DFT results

[vdW-DF2] Y2SiAlC (P4/mmm), on the lattice of Y2GaAlC: density of states within about 0.2 eV of the Fermi energy = 0.525 states/eV per atom
[OFR2] KSrPdAg (Amm2, #38): formation enthalpy = -0.13 eV atom⁻¹
[PBEsol+SOC] LaCuSn (P6₃mc, #186): density of states within about 0.2 eV of the Fermi energy = 0.215 states/eV per atom
[DFT-r2SCAN] Ta₂Zr₂Ru (I4/mmm, #139) (remark: doubtful: it relaxed to a cell whose proportions differ from the given one's by over 8%): formation enthalpy = -0.14 eV atom⁻¹
[DFT-r2SCAN] Si (Ia3̄, #206), -1.6% biaxial strain in the (001) plane: strain energy = 6.759 meV per atom, average in-plane stress (σxx + σyy)/2 (tensile > 0) = -3.773 GPa
[PET-OMat-S+D3(BJ) (machine-learned potential)] VPO5 (P4/nmm): frequency of the lowest Γ-point optical mode (negative values denote imaginary frequencies) = 16.25 cm⁻¹
[rev-vdW-DF2] ScZrRuAu (P4mm, #99), on the lattice of ScZrRuRh: density of states within about 0.2 eV of the Fermi energy = 0.663 states/eV per atom
[DFT-HSE06] TiTaNbIr (F4̄3m, #216) (remark: doubtful: it includes the strain energy of another functional's geometry): formation enthalpy = -0.57 eV atom⁻¹
[HSE06+BSE] BaMoO₄ (I4₁/amd, #141): exciton binding energy (lowest direct state) = 2.078 eV, lowest bright exciton energy = 3.684 eV, BSE refractive index at 589 nm = 1.852
[DFT (LDA)] ZrMo₃C₄ (I4/mmm, #139), on the lattice of ZrTa3C4: calculated energy band gap = 0.00 eV
[DFT-r2SCAN] LaAu₂Zn₂ (I4/mmm, #139), +1% uniaxial strain along [001]: unit-cell edge length a = 4.162 angstrom, lattice parameter c = 12.05 angstrom, density = 10.56 g/cm³, mean nearest-neighbour (NN) spacing = 2.755 angstrom, shortest center-to-vertex distance in the La coordination polyhedron = 3.263 angstrom, maximum first-shell bond length around lanthanum = 3.263 angstrom
[PET-MAD-S 1.6+D3(BJ) (machine-learned potential)] YZnPO (R3̄m, #166), +4.5% shear strain between [1-100] and [11-20]: frequency of the lowest Γ-point optical mode (negative values denote imaginary frequencies) = 88.97 cm⁻¹
[vdW-DF3-opt1] PbTiO₃ (Pm3̄m, #221), on the lattice of PbWO3: frequency of the lowest Γ-point optical mode (negative values denote imaginary frequencies) = -209.9 cm⁻¹
[rVV10] In₂SrCl₂Br₂ (C2/m, #12) (remark: doubtful): direction-averaged hole mass mh (harmonic mean) = 1.065 mₑ
[DD-RSH-CAM] AuC₂N₃ (Cmcm, #63), -1.2% biaxial strain in the (001) plane (remark: doubtful: the step to a band edge, which was taken from another method's bands, may not hold here): calculated energy band gap = 4.51 eV
[DFT-PBEsol] Cd3Ga3Sb3Se2S (Cm) (remark: doubtful: it relaxed to a cell whose proportions differ from the given one's by over 8%): polycrystalline shear modulus in the Voigt-Reuss-Hill approximation = 23.97 GPa, Young's modulus (Voigt–Reuss–Hill average) = 62.43 GPa, largest normal-mode wavenumber at the simulation cell's Brillouin-zone center = 294.8 cm⁻¹, ΔE_mix vs. R3m CdGaSbSe and R3m CdGaSbS = -0.316 meV per atom, polycrystalline Poisson's ratio ν (Hill average) = 0.302, vL (polycrystal) = 3.921 km s⁻¹
[DFT (LDA)] SrCaTi₂O₆ (R3, #146) (remark: doubtful: it includes the strain energy of another functional's geometry): formation enthalpy = -3.49 eV atom⁻¹
[N12-SX] TaWSe₂Te₂ (P3m1, #156): density of states within about 0.2 eV of the Fermi energy = 0.336 states/eV per atom
[WC] Co₄Ti₃Al (Im3̄m, #229), on the lattice of Co4Ti3Fe: calculated energy band gap = 0.00 eV
[DFT-PBEsol] Mo₃Al₂ (P4/mbm, #127): frequency of the lowest Γ-point optical mode (negative values denote imaginary frequencies) = 64.43 cm⁻¹
[DFT-r2SCAN] LaHg₃Al (I4mm, #107), -1% biaxial strain in the (001) plane: density of states within about 0.2 eV of the Fermi energy = 0.397 states/eV per atom, strain energy = 1.387 meV per atom, average in-plane stress (σxx + σyy)/2 (tensile > 0) = -0.906 GPa
[DFT-PBEsol] L12 Pd₃Sn, +0.75% biaxial strain in the (111) plane: strain energy = 1.630 meV per atom, average in-plane stress (σxx + σyy)/2 (tensile > 0) = 2.198 GPa
[PET-MAD-S 1.6 (machine-learned potential)] W₂N (P6₃/mmc, #194), +3% biaxial strain in the (10-10) plane: strain energy = 34.16 meV per atom, average in-plane stress (σxx + σyy)/2 (tensile > 0) = 14.70 GPa
[DFT-HSE06] In2BP3 (I-4m2), -1.5% uniaxial strain along [001]: calculated direct gap Eg,dir = 1.058 eV
[DFT-r2SCAN] LaCuAl₃ (I4mm, #107): density of states within about 0.2 eV of the Fermi energy = 0.260 states/eV per atom
[LDA (VWN)] Co₂PdPt₅ (I4/mmm, #139): density of states within about 0.2 eV of the Fermi energy = 1.478 states/eV per atom, spin polarization around the Fermi energy = -46.82 %, maximum local spin moment = 1.932 Bohr magnetons
[DFT-PBEsol] LaPdGe2Sn (I4mm): density of states within about 0.2 eV of the Fermi energy = 0.267 states/eV per atom, polycrystalline shear modulus in the Voigt-Reuss-Hill approximation = 28.16 GPa, Young's modulus (Voigt–Reuss–Hill average) = 76.66 GPa, C11 = 126.1 GPa, C12 = 88.86 GPa, C13 = 67.87 GPa
[DFT-PBEsol] In₂SeBrCl₃ (Fmm2, #42): vL (polycrystal) = 2.465 km s⁻¹, transverse wave speed cT in a polycrystalline solid = 1.234 km s⁻¹, θD from the mean sound velocity = 132.3 K
[BLYP] Mg₆S₂Te₃Se (Cm, #8) (remark: doubtful: it includes the strain energy of another functional's geometry): formation enthalpy = -1.25 eV atom⁻¹
[DFT-PBEsol] Hg₄SSe₂Te (Cmmm, #65), on the lattice of Eu4SSe2Te: frequency of the lowest Γ-point optical mode (negative values denote imaginary frequencies) = -122.6 cm⁻¹
[DFT-r2SCAN] Li6Br2I3Cl (P1) (remark: doubtful): direction-averaged hole mass mh (harmonic mean) = 1.272 mₑ
[DFT-r2SCAN] Ti4TaCu3 (P4/mmm) (remark: without LO-TO splitting): top zone-centre optical mode = 234 cm⁻¹